Simulation summary

r²SCAN+rVV10 predicts that the reaction O-H* + AlMe3 → O-AlMe2* + CH4 (first ligand exchange) on amorphous Ta2O5 with 4.7 OH groups per square nanometer (surface cell area 1.27 nm²) (remark: one patch of a glass that a learned potential made) has a net Bader charge of the reacting H atom at the saddle point of 0.50 e, a net Bader charge of the reacting Al atom at the saddle point of 2.44 e and a net Bader charge of the reacting C atom at the saddle point of -0.66 e.
r²SCAN+rVV10 gives the reaction [C6H5N]H* + Ta(NtBu)(NMe2)3 → [C6H5N]Ta(NtBu)(NMe2)2* + HNMe2 (Ta(NtBu)(NMe2)3 = (tert-butylimido)tris(dimethylamido)tantalum) at a full inhibitor layer of aniline (bound by aniline → C6H6N* + ½ H2; 2.0 per nm²) on clean (110) facet of W (1.48 nm² surface unit cell) a net Bader charge of the reacting H atom at the TS of 0.46 e and a net Bader charge of the reacting Ta atom at the TS of 2.54 e.
r²SCAN+rVV10 gives the reaction [C4H10O3Si]H* + MoO2Cl2 → [C4H10O3Si]MoOCl2(OH)* at a full inhibitor layer of butyltrihydroxysilane (bound by Si(nBu)(OH)3 → SiC4H11O3* + ½ H2; 5.6 per nm²) on bare TiN(100) (1.78 nm² cell) a net Bader charge of the reacting H atom at the TS of 0.61 e and a net Bader charge of the reacting Mo atom at the TS of 2.26 e.
r²SCAN+rVV10 predicts that the reaction O-H* + Ru(EtCp)2 → O-Ru(EtCp)* + EtCpH (Ru(EtCp)2 = bis(ethylcyclopentadienyl)ruthenium) at a full inhibitor layer of trimethoxy(propyl)silane (bound by Si(nPr)(OMe)3 + H* → SiC5H13O2* + CH4O; 2.3 per nm²), less one molecule per cell, on hydroxylated m-ZrO2(-111) slab carrying 4.5 bridging OH per nm² (1.33 nm² surface unit cell) has a net Bader charge of the reacting H atom at the TS of 0.41 e, a net Bader charge of the reacting Ru atom at the TS of 0.86 e and a net Bader charge of the reacting C atom at the TS of -0.18 e.